First-principles data

| crystal | symmetry | case | method | remark | result |
|---|---|---|---|---|---|
| wurtzite gallium(III) nitride | - | substitutional beryllium impurity at the gallium site next to a substitutional beryllium impurity at the gallium site (Be_Ga–Be_Ga), charge -1, spin 1/2, about Cs symmetry | r²SCAN on HSE06 geometries | - | sum of Be atomic spin populations 0.00 electrons; sum of Ga atomic spin populations -0.01 electrons; sum of N atomic spin populations 1.01 electrons |
| diamond (carbon) | - | substitutional beryllium dopant next to a substitutional magnesium dopant (Be_C–Mg_C), charge -1, spin 1/2, about Cs symmetry | r²SCAN on HSE06 geometries | - | sum of Be atomic spin populations 0.00 electrons; sum of C atomic spin populations 0.95 electrons; sum of Mg atomic spin populations 0.05 electrons |
| 4H-silicon carbide | - | substitutional beryllium impurity at the silicon site next to a substitutional nitrogen impurity at the carbon site (Be_Si–N_C), 4H polytype, charge 0, spin 1/2, on the hexagonal site of C and the hexagonal site of Si, about Cs symmetry | HSE06 | - | sum of Be atomic spin populations 0.06 electrons; sum of C atomic spin populations 0.89 electrons; sum of N atomic spin populations 0.01 electrons; sum of Si atomic spin populations 0.04 electrons |
| beta-gallium(III) oxide | C2/m | substitutional beryllium impurity at the gallium site next to an oxygen vacancy (Be_Ga–V_O), charge 0, spin 1/2, on the Ga site with 4 O at a mean 1.84 Å and the O site with 3 Ga at a mean 1.91 Å, about Cs symmetry | HSE06 | this charge is never the stable one | sum of Be atomic spin populations 0.04 electrons; sum of Ga atomic spin populations 0.56 electrons; sum of O atomic spin populations 0.40 electrons |